Computed values

BEEF-vdW gives TiFeSi (Ima2) a D$_{calc}$ of 5.62 g/cc and a Fermi-level density of states of 0.40 per eV per atom. As measured, it has a density of 5.57 g/cm³ (ordered Fe2P-type superstructure, orthorhombic, directly measured density).

DFT (r2SCAN) gives ZrZnSb$_2$O$_8$ (P2) a D$_{calc}$ of 6.25 g/cc, a ΔE vs. competing phases of 38 meV per atom and a cohesive energy of 5.02 eV atom⁻¹.

optB86b-vdW gives AlTlF$_6$ (R-3) a D$_{calc}$ of 5.64 g/cc and a ΔE vs. competing phases of 23 meV per atom.

r2SCAN+rVV10 predicts that Ra3ScPo2S3 (P63/mcm) has a D$_{calc}$ of 6.80 g/cc, a ΔE vs. competing phases of 21 meV per atom and a cohesive energy of 4.57 eV atom⁻¹.

DFT (r2SCAN) predicts that AgBa$_3$SbO$_6$ (R-3c) has a D$_{calc}$ of 6.61 g/cc, a ΔE vs. competing phases of -23 meV per atom and a cohesive energy of 4.88 eV atom⁻¹.

DFT-PBE gives PtBe (Cmcm) a D$_{calc}$ of 14.55 g/cc, a ΔE vs. competing phases of 64 meV per atom, a cohesive energy of 5.31 eV atom⁻¹ and a Fermi-level density of states of 0.28 per eV per atom.

DFT (r2SCAN) gives Al$_3$La$_2$Si (Pmm2) a D$_{calc}$ of 4.39 g/cc, a ΔE vs. competing phases of 8 meV per atom, a cohesive energy of 4.52 eV atom⁻¹ and a Fermi-level density of states of 0.39 per eV per atom.

DFT (r2SCAN) predicts that Sn$_2$Cs$_2$O$_3$ (I2$_1$3) has a D$_{calc}$ of 5.00 g/cc, a ΔE vs. competing phases of 10 meV per atom and a cohesive energy of 3.91 eV atom⁻¹. Experiment gives Sn2Cs2O3 (orthorhombic, Pnma) a density of 4.84 g/cm³.

DFT (r2SCAN) predicts that AlGa$_2$ScO$_6$ (Pna2$_1$) has a D$_{calc}$ of 4.89 g/cc, a ΔE vs. competing phases of 26 meV per atom and a cohesive energy of 5.82 eV atom⁻¹.

DFT (r2SCAN) gives AlGa (P3m1) a D$_{calc}$ of 4.79 g/cc, a cohesive energy of 3.12 eV atom⁻¹ and a Fermi-level density of states of 0.376 per eV per atom.

r2SCAN+rVV10 predicts that NaB$_2$O$_2$N (Fmm2) has a D$_{calc}$ of 2.52 g/cc, a ΔE vs. competing phases of 335 meV per atom and a cohesive energy of 5.80 eV atom⁻¹.

DFT (r2SCAN) gives Zr2Al6H (P4/mmm) a D$_{calc}$ of 4.13 g/cc, a cohesive energy of 4.24 eV atom⁻¹ and a Fermi-level density of states of 0.458 per eV per atom.

DFT (r2SCAN) predicts that IrTe2 (C2/m) has a D$_{calc}$ of 10.21 g/cc, a ΔE vs. competing phases of -60 meV per atom, a cohesive energy of 4.23 eV atom⁻¹ and a Fermi-level density of states of 0.17 per eV per atom. Measurements on IrTe2 (P-3m1) find a density of 10.3 g/cm³ (X-ray density).

DFT (r2SCAN) predicts that ZrBaF$_6$ (Cmme) has a D$_{calc}$ of 4.74 g/cc, a ΔE vs. competing phases of 9 meV per atom and a cohesive energy of 5.79 eV atom⁻¹.

r2SCAN+rVV10 predicts that beta-Li3TaO4 (C2/c) has a D$_{calc}$ of 6.00 g/cc, a ΔE vs. competing phases of -29 meV per atom and a cohesive energy of 5.82 eV atom⁻¹.

DFT (r2SCAN) gives KVO$_4$H$_2$ (P2$_1$) a D$_{calc}$ of 2.39 g/cc, a ΔE vs. competing phases of 39 meV per atom and a cohesive energy of 4.64 eV atom⁻¹.